Calculated properties

Formula  Symmetry  System  Theory  Remark  CBM depth below vacuum [eV]
gallium tantalate (GaTaO4)  C2/m, No. 12  (100) facet, slab thickness = 18.0 Å  HSE03  -  2.54
CdI2-type calcium iodide  -  2D form, 4-layer slab  MGGAC  -  2.59
Mg2HgZnS4  I-42m  (100) surface, 5.7 Å film  r2SCAN meta-GGA  -  3.68
Ge2ZrF8  C2/m, No. 12  2D form, 2-layer slab  rVV10  -  2.74
LaOH (110) surface  F-43m, No. 216  slab thickness = 9.9 Å  DFT (PBEsol)  -  1.14
NaBeP (11-20) surface  P-6m2, No. 187  slab thickness = 14.6 Å  HSE06 hybrid DFT  -  3.15
Li2BaSiTe4 (100) surface  I-42m, No. 121  slab thickness = 3.7 Å  r2SCAN meta-GGA  -  3.51
Mg3HfTi2N6 (010) surface  C2/m, No. 12  slab thickness = 13.8 Å  HSE06 hybrid DFT  -  3.27
MgCd2ZnS4 (11-20) surface  R3m, No. 160  slab thickness = 4.0 Å  GAM  -  3.69
Pb2CdO2I2  -  2D form  HSE06 hybrid DFT  -  2.78
MgY2Te4  C2/m  (001) surface, 13.1 Å film  HSE06 hybrid DFT  -  4.33
Cr2MnZnF8 (100) surface  C2/m, No. 12  slab thickness = 10.2 Å  HSE06 hybrid DFT  not the ground state  2.77